Calculated properties

Q: What does r²SCAN+rVV10 with HSE06 band edges give for α-Ta (110) on cubic LaP (100) (remark: this method failed a lab check: a barrier's change between two metals on one substrate)?
A: The barrier height ΦBn is -0.52 eV and the barrier height ΦBp is 0.60 eV.